Simulation summary

Calculations on tetragonal HfScS (P4/nmm) with PBEsol+SOC yield a DOS near EF (about ±0.2 eV) of 0.741 states/eV per atom.

Calculations on Pb3CdSn2S6 (Amm2) with rSCAN (remark: doubtful: it includes the strain energy of another functional's geometry) yield an enthalpy of formation of -0.57 eV/atom.

With r²SCAN, we obtain for Cs2Ba2AsSb (P4mm) (at 1 GPa) a calculated VBM–CBM gap of 1.45 eV.

Calculations on AlB2N3 (Imm2) (-0.5% uniaxial strain along [010]) with HSE yield a calculated VBM–CBM gap of 4.49 eV.

With r2SCAN+D3(BJ), we obtain for monoclinic SnHf₂Se₄Te₂ (C2/m) a bulk modulus B of 28 GPa.

Calculations on monoclinic NbLaSrBaO₆ (Cm) with GGA-PBEsol (remark: doubtful) yield an electron effective mass m* of 1.04 m_e.

Calculations on trigonal Zn₅Be₃S₈ (P3m1) with PBEsol+D3 (remark: doubtful: it includes the strain energy of another functional's geometry) yield an enthalpy of formation of -0.94 eV/atom.

With HSE, we obtain for orthorhombic Mo₅Nb₃ (Fmmm) a lowest zone-centre optic mode frequency (negative when imaginary) of 148.9 cm-1.

With LDA, we obtain for D022 VAl3 (I4/mmm) (+1.6% uniaxial strain along [100]) a DOS near EF (about ±0.2 eV) of 0.252 states/eV per atom, a mean Fermi speed of 2.003 10⁵ m/s, a strain energy per atom of 2.210 meV/atom and a uniaxial tensile stress (negative in compression) of 3.153 GPa.

Calculations on orthorhombic Hg₃BeS₂Se₂ (Fmm2) (+1% biaxial strain in the (001) plane) with TM yield a strain energy per atom of 0.710 meV/atom and a mean in-plane normal stress in the tension-positive convention of 0.482 GPa.

With HSE, we obtain for hexagonal CaNaP (P6̄2m) (remark: doubtful: it includes the strain energy of another functional's geometry) an enthalpy of formation of -0.86 eV/atom.

With GGA-PBEsol, we obtain for monoclinic ordered Hf₀.₅Zr₀.₅WSi₂ (Pm) a bulk modulus B of 190 GPa.